{"formula": "interstitially incorporated H close to where the SiO2 film meets the 4H-SiC(1-100) substrate", "case": "within amorphous SiO2, 5.6 Å off interface 2, attached to 1 O in charge state q = +1, to 1 Si in charge state q = -1", "xc": "HSE06", "remark": "one site in one model; this method missed its lab check", "ε(+1/-1) − E_VBM, 4H-SiC [eV]": 2.21, "+1/-1 charge-transition level with respect to the 4H-SiC CBM, positive below it [eV]": 0.92, "ε(+1/-1) − E_VBM, a-SiO2 [eV]": 4.56, "(+1/-1) charge transition level below the CBM of amorphous SiO2 [eV]": 2.91}